DFT results

formula, symmetry, functional, calculated band gap [eV]
Cu3RbSe2, P-3m1, HSE06, 2.6
BiRuZr, F-43m, r²SCAN+rVV10, 0.0
SnNa2P2, Cmc21, G0W0 with spin-orbit coupling, 1.1
In2SeS, R3m, r²SCAN+rVV10, 1.0
WCaN3, P1, DD-r²SCANH with spin-orbit coupling, 1.9
Au2RbCs, Fm-3m, r2SCAN, 0.9
ZnCsSb, P63/mmc, HSE06, 1.1
Ca2OsH6, P-3m1, r2SCAN, 2.3
Pd2TeCl2, C2/c, r²SCAN+rVV10, 0.4
Ruddlesden-Popper SnBa2O4, -, HSE06, 4.5
Pa3P4, I-43d, r2SCAN, 0.0
CsCaAs, P4/nmm, HSE06, 2.3